Calculated properties

crystal & symmetry & case & theory & remark & result & lab value \\
\hline
Mg2TiN2 & P-3m1 & - & r2SCAN meta-GGA & - & phonon-limited resistivity at 300 K 17 μΩ cm & - \\
Sn23O44 & P2/m & - & r2SCAN meta-GGA & - & volume 13 Å³ per atom & - \\
SrCaMgPd2 & Pnma & - & r2SCAN meta-GGA & - & shear modulus 20 GPa; Young's modulus 54 GPa & - \\
Zr6InSb & Pm-3 & - & r2SCAN meta-GGA & - & shear modulus 48 GPa; Young's modulus 124 GPa & - \\
Mg2AlF7 & C2/m & temperature: 300, grain: 20 & r2SCAN meta-GGA & - & lattice thermal conductivity along c at 300 K by the Boltzmann equation in r2SCAN 7.11 W/(m K) & - \\
ZnWN2 (0001) surface & P63/mmc & - & r2SCAN meta-GGA & - & ionization energy 4.4 eV & - \\
Al7O3(PO4)5 & C2 & - & r2SCAN meta-GGA & without LO-TO splitting & highest zone-center phonon 1239 cm⁻¹ & - \\
PaMn2 & Fd-3m & - & r²SCAN, for the best-conducting or the mean polarisation & above a zero of ε1 at 0.40 eV that is too damped to count & energy of the lowest plasmon for the best-conducting or the mean polarisation 11.57 eV & - \\
silver(I) iodide-IV & - & - & r²SCAN+rVV10 & - & magnetic moment 0.0 μB per atom & - \\
Na2LiMgB6C6 & R3 & - & r2SCAN meta-GGA & - & magnetic moment 0.0 μB per atom & - \\
ZGP (ZnGeP2) & Pna21 & temperature: 300 & Boltzmann equation in r²SCAN & - & mean lattice thermal conductivity in r2SCAN at 300 K 38.4 W/(m K); lattice thermal conductivity in its worst direction at 300 K by the Boltzmann equation in r2SCAN 37.42 W/(m K); ratio of the best direction's lattice thermal conductivity to the worst's at 300 K by the Boltzmann equation in r2SCAN 1.05; mean width of the phonons, as a share of their frequency, at 300 K by the Boltzmann equation in r2SCAN 0.76 %; share of the lattice thermal conductivity that is tunnelling between modes at 300 K by the Boltzmann equation in r2SCAN 0.42 % & ZnGeP2 (chalcopyrite, I-42d): thermal conductivity = 35 W/(m K) (single crystal) \\
In2SbAs & P-4m2 & - & HSE06+D3 & - & volume 30 Å³ per atom & - \\